Simulation summary

| formula | system | functional | remark | result |
|---|---|---|---|---|
| benzotriazole adsorbed on β-Si3N4(0001) with 6.0 F and 6.0 NH per nm² | molecular adsorption, coverage 0.67 nm⁻² | r2SCAN+rVV10 | - | minimum H-bond length, surface N-H···N (H···acceptor distance) 2.06 Å |
| SO2Cl2/α-cristobalite SiO2(101), single-silanol density 4.9 nm⁻² | molecular adsorption, coverage 0.61 nm⁻² | r2SCAN+rVV10 | - | minimum H-bond length, surface O-H···O (H···acceptor distance) 1.92 Å; largest adsorption-induced change in S-Cl bond length -0.010 Å; largest adsorption-induced change in S-O bond length 0.010 Å |
| SOCl2/Si(100)-(2×1) with OH and H on opposite ends of each dimer and every OH on the same side of the row | molecular adsorption, coverage 0.85 nm⁻² | r2SCAN+rVV10 | at best metastable, as a reacted form is lower in r2SCAN+rVV10 | minimum H-bond length, surface O-H···O (H···acceptor distance) 1.92 Å; largest adsorption-induced change in S-Cl bond length 0.012 Å; largest adsorption-induced change in S-O bond length 0.011 Å |
| H2S on Si0.5Ge0.5(100) with Si–OH and Ge–H on every dimer, arranged on alternate sides of the row | molecular adsorption, coverage 0.82 nm⁻² | r2SCAN+rVV10 | one random arrangement of the alloy | shortest hydrogen bond donated by the adsorbate's S-H group, H···O distance 2.06 Å; largest adsorption-induced change in S-H bond length 0.010 Å |
| Si(nPr)Cl3 adsorbed on hydroxylated α-Al2O3(0001), with 15.3 bridging OH per nm² | molecular adsorption, coverage 0.73 nm⁻² | r2SCAN+rVV10 | - | shortest hydrogen bond donated by surface O-H groups, H···Cl distance 2.52 Å; largest adsorption-induced change in Si-Cl bond length 0.013 Å |
| MeOH adsorbed on TiN(111), with a full layer of NH in the places of the next N | molecular adsorption, coverage 1.08 nm⁻² | r2SCAN+rVV10 | an idealized termination | shortest hydrogen bond donated by the adsorbate's O-H group, H···N distance 2.30 Å; largest adsorption-induced change in O-H bond length 0.011 Å; largest adsorption-induced change in C-O bond length -0.006 Å; largest adsorption-induced change in C-H bond length 0.004 Å |
| Hf(NEt2)4 adsorbed on amorphous HfO2 with 6.7 OH per nm² | molecular adsorption, coverage 0.42 nm⁻² | r2SCAN+rVV10 | one small patch, and a learned potential made the glass; at best metastable, as a reacted form is lower in r2SCAN+rVV10 | shortest hydrogen bond donated by surface O-H groups, H···N distance 2.00 Å; largest adsorption-induced change in Hf-N bond length 0.049 Å; largest adsorption-induced change in C-N bond length 0.012 Å |
| HfCp(NMe2)3 adsorbed on amorphous Si2N2O with 1.7 NH2, 3.4 OH and 3.4 NH per nm² | molecular adsorption, coverage 0.85 nm⁻² | r2SCAN+rVV10 | one small patch, and a learned potential made the glass; the surface is metastable, as it has a lower form | minimum H-bond length, surface N-H···N (H···acceptor distance) 2.38 Å; largest adsorption-induced change in Hf-C bond length 0.036 Å; largest adsorption-induced change in C-N bond length -0.011 Å |
| SiH2I2 adsorbed on hydroxylated anatase TiO2(001), with 4.7 terminal OH per nm² | coverage 0.78 per nm², intact | r2SCAN+rVV10 | the real surface's reconstruction is left out; at best metastable, as a reacted form is lower in r2SCAN+rVV10 | shortest hydrogen bond donated by surface O-H groups, H···I distance 2.67 Å; largest adsorption-induced change in I-Si bond length 0.017 Å; largest adsorption-induced change in Si-H bond length -0.001 Å |